Calculated properties

With DFT (PBEsol), we obtain for sphalerite (ZnS) (-1% isotropic strain within the (001) plane) a strain-induced change in total energy of 1.342 meV atom⁻¹ and a ⟨σ$_∥$⟩ (tension positive) of -0.964 GPa.
With DFT (PBEsol), we obtain for WTi3Si4 [Pmm2] (-1.5% uniaxial strain along [001], other dimensions held) a strain-induced change in total energy of 2.312 meV atom⁻¹ and an applied uniaxial stress (σ > 0 for tension) of -3.340 GPa.
With SevenNet-l3i5 (machine-learned potential), we obtain for Ga$_6$SbAs$_5$ [P3m1] (+3% isotropic strain within the (11-20) plane) a strain-induced change in total energy of 13.67 meV atom⁻¹ and a ⟨σ$_∥$⟩ (tension positive) of 2.867 GPa.
Calculations on Janus SnSSe (+1% isotropic strain within the (0001) plane) with PBE+D3(BJ) yield a strain-induced change in total energy of 1.878 meV atom⁻¹ and a ⟨σ$_∥$⟩ (tension positive) of 1.234 GPa.
Calculations on the palladium nickel silicide PdNi$_2$Si$_3$ [P4mm] (+1% [100] uniaxial strain) with MACE-MPA-0 (machine-learned potential) yield a strain-induced change in total energy of 0.215 meV atom⁻¹ and an applied uniaxial stress (σ > 0 for tension) of 0.550 GPa.
With DFT (PBEsol), we obtain for the calcium hafnium cadmium carbide Ca$_3$Hf$_3$Cd$_2$C$_2$ [P-4m2] (+3% isotropic strain within the (001) plane) a strain-induced change in total energy of 17.90 meV atom⁻¹ and a ⟨σ$_∥$⟩ (tension positive) of 4.428 GPa.
With DFT (r2SCAN), we obtain for the scandium aluminum nitride Sc$_5$AlN$_6$ [C2/m] (+1.5% [100] uniaxial strain) a strain-induced change in total energy of 2.985 meV atom⁻¹ and an applied uniaxial stress (σ > 0 for tension) of 6.124 GPa.
Calculations on Cd$_4$Hg$_2$STe$_5$ [P3m1] (+1% [0001] uniaxial strain) with Stillinger-Weber (force field) yield a strain-induced change in total energy of 0.600 meV atom⁻¹ and an applied uniaxial stress (σ > 0 for tension) of 0.592 GPa.
With SevenNet-l3i5 (machine-learned potential), we obtain for MnFe3 [P4/mmm] (-2% biaxial strain in the (110) plane) (remark: doubtful: it relaxed to a cell whose proportions differ from the given one's by over 8%) a strain-induced change in total energy of 2.276 meV atom⁻¹ and a ⟨σ$_∥$⟩ (tension positive) of -1.550 GPa.
Calculations on the barium tin titanium oxide Ba$_2$SnTiO$_6$ [P4/mmm] (+1% [100] uniaxial strain) with PET-OMat-S (machine-learned potential) yield a strain-induced change in total energy of 0.889 meV atom⁻¹ and an applied uniaxial stress (σ > 0 for tension) of 2.022 GPa.
Calculations on Co$_4$Cu$_3$ intermetallic [P3m1] (applied [1-100]–[11-20] shear of +3%) with PET-OMat-S (machine-learned potential) yield a strain-induced change in total energy of 2.242 meV atom⁻¹ and a shearing stress of 2.120 GPa.
With PET-OMat-S (machine-learned potential), we obtain for the cobalt hafnium germanide Co$_4$Hf$_4$Ge$_7$ [I4/mmm] (+0.5% isotropic strain within the (001) plane) a strain-induced change in total energy of 0.812 meV atom⁻¹ and a ⟨σ$_∥$⟩ (tension positive) of 1.718 GPa.
With DFT (r2SCAN), we obtain for SnSiO4 [Cmmm] (-1.6% uniaxial strain along [100]) a strain-induced change in total energy of 3.706 meV atom⁻¹ and an applied uniaxial stress (σ > 0 for tension) of -7.228 GPa.
With DFT-LDA, we obtain for GeSc$_2$SeTe$_3$ [Imm2] (-1.5% [010] uniaxial strain) a strain-induced change in total energy of 3.276 meV atom⁻¹ and an applied uniaxial stress (σ > 0 for tension) of -2.580 GPa.
With PET-OMat-S (machine-learned potential), we obtain for CoAg$_2$Cu$_5$ intermetallic [P3m1] (-0.75% [1-100] uniaxial strain) a strain-induced change in total energy of 0.271 meV atom⁻¹ and an applied uniaxial stress (σ > 0 for tension) of -0.863 GPa.
Calculations on Pa3Sb4 [I-43d] (+0.5% uniaxial strain along [110]) with MACE-MPA-0 (machine-learned potential) yield a strain-induced change in total energy of 0.207 meV atom⁻¹ and an applied uniaxial stress (σ > 0 for tension) of 0.493 GPa.